DFT results

Crystal, Symmetry, Functional, Result
VNb3C2N2, P-6m2, PET-MAD-S 1.6 (machine-learned potential), C44 85.91 GPa; ν (Hill average) 0.328; longitudinal wave speed c_L in a polycrystal 7.207 km s⁻¹; S-wave velocity of the polycrystalline material 3.645 km s⁻¹; Debye temperature derived from elastic moduli 527.2 K
Pb2ZrTiO6, P4/mmm, SevenNet-l3i5 (machine-learned potential), C44 69.07 GPa; frequency of the highest optical mode at Γ in the computed cell 764.0 cm⁻¹
Y2PBr3, P4/mmm, MACE-MPA-0 (machine-learned potential), C44 10.86 GPa; frequency of the highest optical mode at Γ in the computed cell 205.0 cm⁻¹
CuMgSrSb2, P3m1, PET-OMAD-S (machine-learned potential), C44 20.82 GPa; ν (Hill average) 0.361; longitudinal wave speed c_L in a polycrystal 3.496 km s⁻¹; S-wave velocity of the polycrystalline material 1.629 km s⁻¹; Debye temperature derived from elastic moduli 182.8 K
In3PAsSb, P3m1, MACE-MPA-0 (machine-learned potential), C44 16.02 GPa; ν (Hill average) 0.331; H_V (empirical estimate) 2.846 GPa; longitudinal wave speed c_L in a polycrystal 3.799 km s⁻¹; S-wave velocity of the polycrystalline material 1.911 km s⁻¹; Debye temperature derived from elastic moduli 203.8 K
MoWTaP3, P3m1, PET-OMat-S (machine-learned potential), C44 181.1 GPa
ZrHfN2, P3m1, PET-OMAD-S (machine-learned potential), C44 191.4 GPa; ν (Hill average) 0.260
RhCoAl2, P4/mmm, SevenNet-l3i5 (machine-learned potential), C44 94.58 GPa; ν (Hill average) 0.336; longitudinal wave speed c_L in a polycrystal 6.421 km s⁻¹; S-wave velocity of the polycrystalline material 3.189 km s⁻¹; Debye temperature derived from elastic moduli 456.7 K